Simulation summary

r2SCAN with half a core hole gives an O atom (neighbours Zn at 1.90 Å (which has 5 O), In at 2.04 Å (5 O), In at 2.19 Å (6 O)) in InGaZnO₄ in the amorphous phase (defect-free, quenched sample 2, 1 eV broadening, energy scale calibrated to ZnO's measured peak) (remark: not checked against measurements; a learned potential made the glass) a X-ray absorption cross-section σ at O K-edge peak 1 of 3 of 1.06 Mb, an O K-edge XAS peak cross-section (peak 2 of 3) of 0.67 Mb and an oxygen K-edge X-ray absorption cross section at peak 3 of 3 of 0.83 Mb.
r2SCAN with a full core hole gives an O atom (neighbours In at 2.06 Å (which has 5 O), In at 2.07 Å (6 O), In at 2.13 Å (6 O)) in amorphous indium gallium zinc oxide with an atomic ratio of In:Ga:Zn = 4:1:1 (defect-free, quenched sample 1, 1 eV broadening, energy scale calibrated to ZnO's measured peak) (remark: not checked against measurements; a learned potential made the glass) a X-ray absorption cross-section σ at O K-edge peak 1 of 3 of 1.01 Mb, an O K-edge XAS peak cross-section (peak 2 of 3) of 0.67 Mb and an oxygen K-edge X-ray absorption cross section at peak 3 of 3 of 0.62 Mb.
r2SCAN with a full core hole gives an O atom (neighbours Ga at 1.84 Å (which has 5 O), Zn at 1.91 Å (4 O), Zn at 1.97 Å (4 O)) in amorphous In-Ga-Zn oxide (In:Ga:Zn = 1:1:2) (defect-free, quenched sample 3, 1 eV broadening, energy scale calibrated to ZnO's measured peak) (remark: not checked against measurements; a learned potential made the glass) a X-ray absorption cross-section σ at O K-edge peak 1 of 2 of 1.19 Mb and an O K-edge XAS peak cross-section (peak 2 of 2) of 0.73 Mb.
LAK with a full core hole on r2SCAN geometries predicts that an O atom (neighbours Zn at 1.89 Å (which has 4 O), Zn at 1.98 Å (4 O), In at 2.08 Å (6 O), In at 2.32 Å (6 O)) in amorphous indium gallium zinc oxide with an atomic ratio of In:Ga:Zn = 5:1:3 (defect-free, quenched sample 3, 1 eV broadening, energy scale calibrated to ZnO's measured peak) (remark: not checked against measurements; a learned potential made the glass) has a X-ray absorption cross-section σ at O K-edge peak 1 of 4 of 0.81 Mb, an O K-edge XAS peak cross-section (peak 2 of 4) of 0.79 Mb, an oxygen K-edge X-ray absorption cross section at peak 3 of 4 of 0.73 Mb and an O K-edge NEXAFS peak height (absolute cross section, 4th of 4 peaks) of 0.37 Mb.
LAK with a full core hole on r2SCAN geometries predicts that an O atom (neighbours Zn at 1.98 Å (which has 4 O), Zn at 2.03 Å (4 O), In at 2.18 Å (6 O), In at 2.23 Å (6 O)) in amorphous indium gallium zinc oxide with an atomic ratio of In:Ga:Zn = 2:1:2 (defect-free, quenched sample 2, 1 eV broadening, energy scale calibrated to ZnO's measured peak) (remark: not checked against measurements; a learned potential made the glass) has a X-ray absorption cross-section σ at O K-edge peak 1 of 2 of 0.99 Mb and an O K-edge XAS peak cross-section (peak 2 of 2) of 0.92 Mb.
r2SCAN with half a core hole predicts that an O atom (of a hydroxyl; neighbours Zn at 1.98 Å (which has 4 O), In at 2.28 Å (5 O); H at 0.987 Å; 0.99 Å from the defect) at interstitial H (charge +1; as a hydroxyl; nearest metals Zn at 2.3 Å, In at 2.7 Å, Zn at 2.7 Å, Zn at 2.8 Å and In at 2.8 Å) in amorphous oxide of In and Zn in the atomic ratio 1:3 (1 eV broadening, energy scale calibrated to ZnO's measured peak) (remark: not checked against measurements; a learned potential made the glass) has a X-ray absorption cross-section σ at O K-edge peak 1 of 2 of 0.66 Mb and an O K-edge XAS peak cross-section (peak 2 of 2) of 1.23 Mb.
r2SCAN with half a core hole gives an O atom (neighbours Zn at 1.89 Å (which has 3 O), Zn at 2.05 Å (5 O), Zn at 2.06 Å (4 O), Zn at 2.15 Å (4 O); 2.86 Å from the defect) at an O vacancy (charge 0; the missing O was bonded to 4 Zn; nearest metals Zn at 1.7 Å, Zn at 1.8 Å, Zn at 2.0 Å, Zn at 2.1 Å and Zn at 2.8 Å) in amorphous indium gallium zinc oxide with an atomic ratio of In:Ga:Zn = 1:1:4 (1 eV broadening, energy scale calibrated to ZnO's measured peak) (remark: not checked against measurements; a learned potential made the glass) a X-ray absorption cross-section σ at O K-edge peak 1 of 4 of 1.12 Mb, an O K-edge XAS peak cross-section (peak 2 of 4) of 0.86 Mb, an oxygen K-edge X-ray absorption cross section at peak 3 of 4 of 0.88 Mb and an O K-edge NEXAFS peak height (absolute cross section, 4th of 4 peaks) of 0.54 Mb.
LAK with a full core hole on r2SCAN geometries gives an O atom (neighbours Ga at 1.85 Å (which has 4 O), In at 2.24 Å (6 O), In at 2.25 Å (5 O)) in amorphous oxide of In and Ga in the atomic ratio 3:1 (defect-free, quenched sample 3, 1 eV broadening, energy scale calibrated to ZnO's measured peak) (remark: not checked against measurements; a learned potential made the glass) a X-ray absorption cross-section σ at O K-edge peak 1 of 2 of 1.08 Mb and an O K-edge XAS peak cross-section (peak 2 of 2) of 0.75 Mb.
LAK with a full core hole on r2SCAN geometries gives an O atom (neighbours In at 2.04 Å (which has 6 O), In at 2.14 Å (5 O), In at 2.15 Å (7 O); 3.4 Å from the defect) at an O vacancy (charge 0; the missing O was bonded to 1 In and 2 Ga; nearest metals Ga at 1.4 Å, Ga at 1.6 Å, In at 2.6 Å, In at 3.8 Å and In at 3.9 Å) in amorphous oxide of In and Ga in the atomic ratio 1:1 (1 eV broadening, energy scale calibrated to ZnO's measured peak) (remark: not checked against measurements; a learned potential made the glass) a X-ray absorption cross-section σ at O K-edge peak 1 of 5 of 1.21 Mb, an O K-edge XAS peak cross-section (peak 2 of 5) of 0.66 Mb, an oxygen K-edge X-ray absorption cross section at peak 3 of 5 of 0.72 Mb, an O K-edge NEXAFS peak height (absolute cross section, 4th of 5 peaks) of 0.46 Mb and an O K-edge NEXAFS peak height (absolute cross section, 5th of 5 peaks) of 0.36 Mb.
r2SCAN with a full core hole predicts that an O atom (neighbours Zn at 1.89 Å (which has 4 O), Zn at 1.91 Å (4 O), Zn at 2.07 Å (3 O), In at 2.21 Å (7 O); 2.88 Å from the defect) at an O vacancy (charge 0; the missing O was bonded to 1 In and 3 Zn; nearest metals In at 1.5 Å, Zn at 1.5 Å, Zn at 2.4 Å, Zn at 2.9 Å and In at 3.5 Å) in amorphous indium gallium zinc oxide with an atomic ratio of In:Ga:Zn = 5:1:6 (1 eV broadening, energy scale calibrated to ZnO's measured peak) (remark: not checked against measurements; a learned potential made the glass; it may ionize in a larger cell) has a X-ray absorption cross-section σ at O K-edge peak 1 of 4 of 1.11 Mb, an O K-edge XAS peak cross-section (peak 2 of 4) of 0.71 Mb, an oxygen K-edge X-ray absorption cross section at peak 3 of 4 of 0.45 Mb and an O K-edge NEXAFS peak height (absolute cross section, 4th of 4 peaks) of 0.43 Mb.
r2SCAN with a full core hole predicts that the mean spectrum of 8 random O atoms in amorphous indium gallium zinc oxide with an atomic ratio of In:Ga:Zn = 1:3:2 (defect-free, quenched sample 3, 1 eV broadening, energy scale calibrated to ZnO's measured peak) (remark: not checked against measurements; a learned potential made the glass) has a X-ray absorption cross-section σ at O K-edge peak 1 of 3 of 0.95 Mb, an O K-edge XAS peak cross-section (peak 2 of 3) of 0.74 Mb and an oxygen K-edge X-ray absorption cross section at peak 3 of 3 of 0.66 Mb.
LAK with a full core hole on r2SCAN geometries gives an O atom (neighbours Zn at 2.00 Å (which has 4 O), Zn at 2.02 Å (4 O), Zn at 2.09 Å (4 O), In at 2.20 Å (6 O); 3.44 Å from the defect) at an O vacancy (charge 0; the missing O was bonded to 1 In and 3 Zn; nearest metals In at 1.7 Å, Zn at 1.7 Å, Zn at 1.7 Å, Zn at 2.6 Å and Zn at 3.3 Å) in amorphous oxide of In and Zn in the atomic ratio 1:1 (1 eV broadening, energy scale calibrated to ZnO's measured peak) (remark: not checked against measurements; a learned potential made the glass) a X-ray absorption cross-section σ at O K-edge peak 1 of 3 of 0.98 Mb, an O K-edge XAS peak cross-section (peak 2 of 3) of 0.78 Mb and an oxygen K-edge X-ray absorption cross section at peak 3 of 3 of 0.70 Mb.
r2SCAN with a full core hole predicts that an O atom (neighbours Ga at 1.82 Å (which has 4 O), Zn at 1.90 Å (4 O), Ga at 2.06 Å (5 O)) in amorphous indium gallium zinc oxide with an atomic ratio of In:Ga:Zn = 1:3:6 (defect-free, quenched sample 3, 1 eV broadening, energy scale calibrated to ZnO's measured peak) (remark: not checked against measurements; a learned potential made the glass) has a X-ray absorption cross-section σ at O K-edge peak 1 of 4 of 0.88 Mb, an O K-edge XAS peak cross-section (peak 2 of 4) of 0.98 Mb, an oxygen K-edge X-ray absorption cross section at peak 3 of 4 of 0.66 Mb and an O K-edge NEXAFS peak height (absolute cross section, 4th of 4 peaks) of 0.42 Mb.
r2SCAN with half a core hole predicts that an O atom (of a hydroxyl; neighbours Zn at 2.03 Å (which has 4 O), Zn at 2.05 Å (5 O), In at 2.26 Å (5 O); H at 0.979 Å; 0.98 Å from the defect) at interstitial H (charge +1; as a hydroxyl; nearest metals Zn at 2.3 Å, Zn at 2.4 Å, Zn at 2.4 Å, In at 2.5 Å and Ga at 3.0 Å) in amorphous indium gallium zinc oxide with an atomic ratio of In:Ga:Zn = 4:2:3 (1 eV broadening, energy scale calibrated to ZnO's measured peak) (remark: not checked against measurements; a learned potential made the glass) has an oxygen K-shell absorption cross-section σ at the spectrum's only peak of 1.61 Mb.
r2SCAN with a full core hole gives an O atom (neighbours Ga at 1.84 Å (which has 4 O), Zn at 2.01 Å (4 O), In at 2.10 Å (5 O); 2.46 Å from the defect) at an O vacancy (charge +2; the missing O was bonded to 2 In and 1 Zn; nearest metals In at 2.2 Å, Zn at 2.4 Å, In at 2.4 Å, In at 3.1 Å and Zn at 3.2 Å) in amorphous indium gallium zinc oxide with an atomic ratio of In:Ga:Zn = 2:1:1 (1 eV broadening, energy scale calibrated to ZnO's measured peak) (remark: not checked against measurements; a learned potential made the glass) a X-ray absorption cross-section σ at O K-edge peak 1 of 3 of 1.08 Mb, an O K-edge XAS peak cross-section (peak 2 of 3) of 0.51 Mb and an oxygen K-edge X-ray absorption cross section at peak 3 of 3 of 0.41 Mb.
r2SCAN with half a core hole gives an O atom (neighbours Ga at 1.83 Å (which has 4 O), Ga at 1.92 Å (5 O), Ga at 1.93 Å (4 O)) in Ga₂O₃ in the amorphous phase (defect-free, quenched sample 2, 1 eV broadening, energy scale calibrated to ZnO's measured peak) (remark: not checked against measurements; a learned potential made the glass) a X-ray absorption cross-section σ at O K-edge peak 1 of 4 of 0.91 Mb, an O K-edge XAS peak cross-section (peak 2 of 4) of 0.92 Mb, an oxygen K-edge X-ray absorption cross section at peak 3 of 4 of 1.30 Mb and an O K-edge NEXAFS peak height (absolute cross section, 4th of 4 peaks) of 0.61 Mb.
r2SCAN with half a core hole predicts that an O atom (neighbours Ga at 1.96 Å (which has 5 O), In at 2.07 Å (5 O), In at 2.12 Å (6 O); 3.97 Å from the defect) at an O vacancy (charge 0; the missing O was bonded to 2 Ga and 1 Zn; nearest metals Zn at 1.6 Å, Ga at 1.6 Å, Ga at 1.6 Å, Ga at 3.1 Å and Ga at 3.3 Å) in amorphous indium gallium zinc oxide with an atomic ratio of In:Ga:Zn = 1:2:1 (1 eV broadening, energy scale calibrated to ZnO's measured peak) (remark: not checked against measurements; a learned potential made the glass) has a X-ray absorption cross-section σ at O K-edge peak 1 of 4 of 0.94 Mb, an O K-edge XAS peak cross-section (peak 2 of 4) of 0.80 Mb, an oxygen K-edge X-ray absorption cross section at peak 3 of 4 of 0.84 Mb and an O K-edge NEXAFS peak height (absolute cross section, 4th of 4 peaks) of 0.42 Mb.
r2SCAN with half a core hole predicts that an O atom (neighbours Ga at 1.88 Å (which has 4 O), In at 2.09 Å (5 O), In at 2.18 Å (6 O)) in amorphous indium gallium zinc oxide with an atomic ratio of In:Ga:Zn = 2:2:1 (defect-free, quenched sample 1, 1 eV broadening, energy scale calibrated to ZnO's measured peak) (remark: not checked against measurements; a learned potential made the glass) has a X-ray absorption cross-section σ at O K-edge peak 1 of 2 of 1.01 Mb and an O K-edge XAS peak cross-section (peak 2 of 2) of 1.15 Mb.
r2SCAN with half a core hole predicts that an O atom (neighbours Ga at 1.87 Å (which has 4 O), In at 2.11 Å (4 O), In at 2.15 Å (5 O); 2.5 Å from the defect) at an O vacancy (charge 0; the missing O was bonded to 3 In; nearest metals In at 1.8 Å, In at 2.3 Å, In at 2.3 Å, In at 3.1 Å and In at 3.6 Å) in amorphous indium gallium zinc oxide with an atomic ratio of In:Ga:Zn = 10:1:1 (1 eV broadening, energy scale calibrated to ZnO's measured peak) (remark: not checked against measurements; a learned potential made the glass; it may ionize in a larger cell) has a X-ray absorption cross-section σ at O K-edge peak 1 of 3 of 0.88 Mb, an O K-edge XAS peak cross-section (peak 2 of 3) of 1.09 Mb and an oxygen K-edge X-ray absorption cross section at peak 3 of 3 of 0.41 Mb.
LAK with a full core hole on r2SCAN geometries gives an O atom (neighbours Ga at 1.81 Å (which has 4 O), Zn at 1.90 Å (5 O), In at 2.23 Å (6 O); 3.4 Å from the defect) at an O vacancy (charge 0; the missing O was bonded to 2 In and 1 Ga; nearest metals In at 1.7 Å, In at 2.3 Å, Ga at 2.4 Å, Ga at 3.1 Å and Zn at 3.5 Å) in amorphous indium gallium zinc oxide with an atomic ratio of In:Ga:Zn = 3:1:2 (1 eV broadening, energy scale calibrated to ZnO's measured peak) (remark: not checked against measurements; a learned potential made the glass; it may ionize in a larger cell) a X-ray absorption cross-section σ at O K-edge peak 1 of 3 of 0.85 Mb, an O K-edge XAS peak cross-section (peak 2 of 3) of 0.83 Mb and an oxygen K-edge X-ray absorption cross section at peak 3 of 3 of 0.45 Mb.
r2SCAN with a full core hole gives an O atom (of a hydroxyl; neighbours In at 2.14 Å (which has 4 O), In at 2.25 Å (6 O), In at 2.40 Å (6 O); H at 0.990 Å; 0.99 Å from the defect) at interstitial H (charge +1; as a hydroxyl; nearest metals In at 2.6 Å, In at 2.7 Å, In at 2.8 Å, Ga at 2.8 Å and In at 3.0 Å) in amorphous indium gallium zinc oxide with an atomic ratio of In:Ga:Zn = 3:1:1 (1 eV broadening, energy scale calibrated to ZnO's measured peak) (remark: not checked against measurements; a learned potential made the glass) a X-ray absorption cross-section σ at O K-edge peak 1 of 2 of 0.89 Mb and an O K-edge XAS peak cross-section (peak 2 of 2) of 1.55 Mb.